Computed values

According to DFT (r2SCAN), Ni2Pt3Co2 [I4mm, #107] (uniaxial [110] strain of -1.2%) has a unit-cell edge length a of 2.659 Å, a c-axis lattice parameter of 25.41 Å, a density of 15.17 g/cm^3, an avg. NN distance rNN of 2.546 Å, a shortest Co–X distance (X in the first shell) of 2.461 Å and a maximum distance from Co to its first-shell neighbors of 2.659 Å.